formula & space group & functional & modulus of elasticity in shear [GPa] & tensile modulus [GPa] \\
\hline
intermetallic Ru$_{10}$Ir$_{17}$ & F-43m & r2SCAN & 240 & 589 \\
intermetallic AuZnAl & F-43m & r2SCAN & 19 & 53 \\
intermetallic PtGa & P6$_{3}$/mmc & r2SCAN & 34 & 96 \\
Ca2Fe2O5 & Pnma & r²SCAN+U & 60 & 158 \\
SbSc$_{3}$Te & Pnma & PBEsol & 43 & 110 \\
GeMnO$_{4}$ & P4$_{2}$/m & r2SCAN & 58 & 155 \\
Cu2Zn2Ge3I12 & C2/m & r²SCAN+rVV10 & 11 & 27 \\
Ru8GeSi7 & Pm-3m & PBEsol & 118 & 308 \\
lithium magnesium telluride Li$_{6}$MgTe$_{4}$ & P4$_{2}$/nmc & r²SCAN+rVV10 & 16 & 40 \\
yttrium platinum selenide Y$_{3}$Pt$_{5}$Se & P4/nmm & r2SCAN & 58 & 150 \\
As$_{4}$GeLiSi$_{3}$ & P2/m & r²SCAN+rVV10 & 19 & 47 \\
Hf$_{2}$SSi$_{3}$ & Cmcm & r2SCAN & 101 & 245 \\
Cu2NiSn3S8 & R-3m & r²SCAN+rVV10 & 42 & 108 \\
O$_{4}$PSn & C2 & r2SCAN & 28 & 66 \\
Ba2Th2ScSb3S2 & I4/mmm & r²SCAN+rVV10 & 34 & 87 \\
sodium indium niobium oxide Na$_{26}$InNb$_{7}$O$_{32}$ & P1 & r2SCAN & 36 & 92 \\
kesterite Ag$_{2}$S$_{4}$SiZn & - & r²SCAN+rVV10 & 16 & 45 \\
La2AcNi6B6C3 & Immm & r2SCAN & 70 & 184 \\
intermetallic Ti$_{2}$WNi & Fm-3m & PBEsol & 85 & 221 \\
actinium nickel carbide AcNiC$_{2}$ & P4$_{1}$ & r2SCAN & 57 & 148 \\
MgCdIn2As2Te2 & Pmn21 & r2SCAN & 20 & 52 \\
intermetallic CsTi$_{3}$Bi$_{5}$ & P6/mmm & r²SCAN+rVV10 & 18 & 45 \\
manganese oxide Mn$_{15}$O$_{16}$ & Cmmm & r²SCAN+U & 64 & 168 \\
gold tantalum sulfide Au$_{3}$TaS$_{4}$ & P-43m & r2SCAN & 18 & 47 \\